Simulation summary

[DFT-r2SCAN] Sc4SnO (space group C2/c): E_f = -1.3 eV/atom
[DFT-r2SCAN] L12 TaCo₃(1 1 1) surface (space group #221), slab: large: N adsorption energy (r2SCAN) = -1.06 eV
[DFT-r2SCAN] Gd₂₄ScGa₇O₄₈(1 1 1̄) surface (space group #8) (remark: may be polar): γ_surf = 1.3 J/m^2
[r2SCANh] CaMg7Hg8O16 (space group C2/m): crystal density = 7.85 g/cm³, decomposition energy (negative if stable) = 17 meV per atom
[DFT-r2SCAN] GeVTe₆ (space group #5): E_f = 0.0 eV/atom
[DFT-HSE06] chalcopyrite CuGaS₂ (space group #122): E_f = -0.7 eV/atom
[DFT-r2SCAN] Fe₈Al(54̄1̄3) surface (space group #148): workfunction = 4.1 eV
[DFT-r2SCAN] SrIn2Bi2 (space group P63/mmc): crystal density = 6.74 g/cm³, decomposition energy (negative if stable) = -20 meV per atom, cohesive energy Ec = 2.73 eV/atom, total density of states (TDOS) at EF = 0.03 per eV per atom
[a learned potential, on slabs that it relaxed and DFT didn't] C₆H₈N₄ (space group #33): ⟨γ⟩_Wulff (MLIP-relaxed slabs, not DFT-relaxed) = 0.20 J/m^2, Wulff area fraction of the main facet family from slabs relaxed with a machine-learning potential but not with DFT = 27 %, equilibrium morphology flatness from MLFF-optimised slabs without DFT re-optimisation = 1.23, equilibrium morphology elongation (slabs optimised with an ML potential, not with DFT) = 1.472, Wulff particle sphericity Ψ (surface slabs relaxed by a machine-learning force field, not DFT) = 0.91
[r2SCAN+U, without spin-orbit coupling, at 300 K] Co₇SnB₁₆O₃₂ (space group #5): electron effective mass for density of states calculations = 13.11 m_0, hole DOS mass = 8.95 m_0
[DFT-r2SCAN] KZnP (space group #194), elements: metals: E_form of the lowest-energy stoichiometric antisite pair = 3.56 eV
[DFT-r2SCAN] Nb₆Pd₇(112̄6) surface (space group #166): γ_surf = 1.8 J/m^2
[r2SCAN+rVV10] NOF (space group #19): volume = 13 A^3/atom
[DFT-r2SCAN] BiMg₂O₄ (space group #227): bulk modulus K = 134 GPa
[DFT-r2SCAN] Gd₂AuGe (space group #38), neutral Au vacancy: total magnetic moment difference (cell with one vacancy minus perfect cell) = 0.91 μB
[DFT-r2SCAN] ThFe₃Al₂(2 2 1) surface (space group #65): workfunction = 3.8 eV
[r2SCAN+rVV10] Pt2Cd (space group Fd-3m), (311) surface: γ_surf = 1.4 J/m^2
[HSE06+D3] Ge₃TeSe₂ (space group #156): calculated direct gap Eg^dir = 0.93 eV, calculated electronic band gap Eg with SOC included = 0.54 eV, crystal density = 5.69 g/cm³, decomposition energy (negative if stable) = 36 meV per atom
[r2SCAN+rVV10] 1T-ZrTe₂ (space group #164): interlayer slip barrier per unit area = 3.64 meV/Å^2, interlayer sliding barrier (at the harder gap if there are two) = 3.64 meV/Å^2
[DFT-r2SCAN] Mn2FeGe5 (space group P-4n2), dilute Si solute: ΔH_sol(Si on Ge site) = -0.29 eV, solution energy of Si on the Ge site at saturation = 0.29 eV, Si_Ge defect relaxation volume ΔV_rel = -5.5 Å^3
[DFT-PBEsol] Nb5Si3B (space group P63/mcm), (11-20) surface: workfunction = 4.5 eV
[DFT-r2SCAN] Pt₂HfSi (space group #63), neutral Hf vacancy: total magnetic moment difference (cell with one vacancy minus perfect cell) = 0.00 μB
[DFT-HSE06] PrZnSbO (space group #129): E_f = -1.8 eV/atom
[DFT-r2SCAN] HfZnAl (space group Imma), (112) surface: γ_surf = 1.9 J/m^2